DFT results

formula	space group	system	method	mean atomic volume [Å^3/atom]
MgCd₂Hg₂Te₅	#119	-1% [001] uniaxial strain	DFT-r2SCAN	35.0
La₅CoSn	#123	-3.6% (001) biaxial strain	DFT-r2SCAN	28.7
YPd2Ge2	P4/nmm	-	DFT-r2SCAN	18.3
RhSn₄	#152	+1% (112̄0) biaxial strain	DFT-r2SCAN	23.6